Calculated properties

r2SCAN+rVV10 predicts that Au(110) on K₂Te(110), coincidence cell 2 has a shortest distance across of 2.78 Å and an interface dipole of 2.02 eV.

r2SCAN+rVV10 gives Ti₃O(0001) on Si(111) a shortest distance across of 2.47 Å and an interface dipole of 0.193 eV.

r2SCAN+rVV10 predicts that TmMg(110) on CdF₂(110) has a shortest distance across of 2.00 Å and an interface dipole of 0.139 eV.

r2SCAN+rVV10 predicts that NbAs₂(201̄) on LiOH(001) has a shortest distance across of 2.30 Å and an interface dipole of 2.14 eV.

r2SCAN+rVV10 gives PtCoO₂(0001) on WSe₂(0001) a shortest distance across of 2.41 Å and an interface dipole of 0.962 eV.

r2SCAN+rVV10 gives P42/nmc ZrO2(001) on P-43m Cu3TaS4(100) a shortest distance across of 2.06 Å.

r2SCAN+rVV10 gives YGa₂(101̄1) on KTaO₃(110) a shortest distance across of 2.14 Å and an interface dipole of 0.145 eV.

r2SCAN+rVV10 predicts that hexagonal Co(0001) on PbBrF(001) has a shortest distance across of 2.57 Å and an interface dipole of 0.0243 eV.